baddeleyite (zirconium oxide), Zr-site Rh, charge -2, spin 1/2, about C1 symmetry, nucleus: O with 3 Zr at 2.04 to 2.20 Å, 4.63 Å from the atom with the most spin by DD-PBE0 on HSE06 geometries (remark: this charge is never the stable one) -> ¹⁷O isotropic hyperfine coupling constant -1.49 MHz, ¹⁷O anisotropic HFCC A$_{aniso}$ (A∥ = A$_{iso}$ + 2A_aniso) -0.69 MHz, atomic spin population (Voronoi partitioning) 0.004 electrons
monoclinic HfO2 in P21/c, Cd on Hf's site, charge -1, spin 1/2, about C1 symmetry, nucleus: O with 2 Hf at 1.98 to 2.04 Å and 1 Cd at 2.15 Å, 2.76 Å from the atom with the most spin by DD-PBE0 on HSE06 geometries (remark: this charge is never the stable one) -> ¹⁷O isotropic hyperfine coupling constant -11.5 MHz, ¹⁷O anisotropic HFCC A$_{aniso}$ (A∥ = A$_{iso}$ + 2A_aniso) -7.15 MHz, oxygen-17 quadrupole coupling constant (QCC) -1.61 MHz, atomic spin population (Voronoi partitioning) 0.041 electrons